rev-vdW-DF2 run on RuO4/NiSi(010) adsorption system, bare substrate, Pnma axes with b < a and b < c, associative (non-dissociative) adsorption at 0.89 nm⁻² (remark: may include a relaxation of the slab itself; partly dissociated, with a bond stretched by over 18%; the thin slab distorts; the surface is metastable, as it has a lower form; at best metastable, as a reacted form is lower in r2SCAN+rVV10) finished: length of the shortest adsorbate-to-surface O-Si bond = 1.62 angstrom